| Compound | System | Theory | Remark | Result |
|---|---|---|---|---|
| clean strained-Ge (001) surface (2×1, −3.0% in-plane strain) | neutral Te atom on Ge's site, 1.20 nm² surface cell | RPBE//r²SCAN+rVV10 | r2SCAN+rVV10 missed its lab check; its electronic state is in doubt; may include the trapping of the dopant's carrier | third-layer segregation energy between the dimer rows, referenced to the ninth layer, negative if favourable -0.87 eV |
| clean Si(001)-(2×1) with its surface layer replaced by As | neutral N atom on Si's site, 2.36 nm² surface cell | RPBE//r²SCAN+rVV10 | r2SCAN+rVV10 missed its lab check; includes a rearrangement of the surface; the dopant has lost some of that site's bonds | third-layer segregation energy between the dimer rows, referenced to the ninth layer, negative if favourable 0.22 eV |
| (2×1) phase of Br-covered Si(001) | neutral S atom on Si's site, 2.36 nm² surface cell | r²SCAN+rVV10 | this method missed its lab check | third-layer segregation energy between the dimer rows, referenced to the ninth layer, negative if favourable 0.14 eV; segregation energy to the 4th atomic layer from the 9th, between the dimer rows (negative = energetically favored) 0.04 eV; ΔE<sub>seg</sub> (L9 → L4, sub-dimer-row site), <0 favourable -0.11 eV; sixth-layer segregation energy, referenced to the ninth layer, negative if favourable -0.01 eV; E<sub>seg</sub> (layer 9 → layer 1), with that site's Br released as ½ Br<sub>2</sub>(g), negative if favorable -0.03 eV |